## ordered Sr0.5Ca0.5Au2 in P6/mmm
r2SCAN meta-GGA results
N(E_F) including spin-orbit coupling: 0.31 per eV per atom